DFT results

Within r2SCAN+rVV10, Hg2CdCl6 (space group P-31m) is found to have a net magnetization of 0.00 μB per atom.
Within r2SCAN meta-GGA, PtZrLa (space group P4/nmm) is found to have a V/N of 25.9 Å3/atom.
A (110) slab of PbInPtLi (space group F4̄3m) was studied in r2SCAN+rVV10, where its specific surface energy equals 0.55 J m⁻².
Within r2SCAN meta-GGA, CuLa (space group Pm3̄m) is found to have a net magnetization of 0.00 μB per atom.
silicon in germanium (001) strained by +2% and exposed to tellurium at Δμ = −0.08 eV was studied in our DFT code (r2SCAN), where its surface free energy equals 0.218 J m⁻², its clearing chemical potential equals -0.938 eV, its averaged surface stress equals -0.280 N/m, its distance to the nearest phase transition equals 0.86 eV and its energy change on segregation equals -0.0959 eV.
AuBe5-type Pt₅U was studied in r2SCAN meta-GGA, where its net magnetization equals 0.20 μB per atom.
Within r2SCAN meta-GGA, RhLa₂Si (space group Amm2) is found to have a net magnetization of 0.00 μB per atom.
Within r2SCAN meta-GGA, CuPtCo₂ (space group P4/nmm) (remark: the magnetic order is undecided) is found to have a net magnetization of 1.06 μB per atom.
The (0001) surface of NdZnGa (space group P63mc) was studied in RPBE, where its ΔE_ads of undissociated N₂ at the RPBE level equals -1.73 eV.
Within r2SCAN+rVV10, PtIrCsGe₃ (space group P3m1) is found to have a calculated density of 9.01 g/cm³, an E_compound − E_competing phases of 179 meV atom⁻¹, a cohesive energy of 4.66 eV per atom and a DOS at the Fermi level of 0.56 per eV per atom.
MnBi₂O₆ (space group P3̄1c) was studied in r2SCAN+U, where its formation energy equals -1.39 eV per atom.
Within RPBE harmonic vibrations, the Pt/Re/Ru(0001) surface (T = 200 °C) is found to have a ν(C–O) of atop CO of 2064 cm^-1.
Within VASP (LDA), {Y12}[Sc6Al2](Al12)O48:Ce is found to have a host lattice constant of 12.115 Å, an emission energy Eem of 2.458 eV and a vibrational width (T = 300 K) of 232 meV.
Na3CuF4 (space group P-3m1) was studied in DD-r2SCANH with spin-orbit coupling, where its theoretical electronic band gap equals 6.41 eV.
Within HSE06 hybrid DFT, threefold-coordinated oxygen vacancy adjacent to Ta and La in polar HfO₂ at Δμ(O) = −2 eV is found to have an energy depth of the first captured electron of 2.85 eV, a first-electron relaxation energy of 1.05 eV, an effective correlation energy U of 0.814 eV and a BE of 0.308 eV.
ThTiSb (space group I4/mmm) (no spin) was studied in r2SCAN+rVV10, where its formation energy equals -0.67 eV per atom.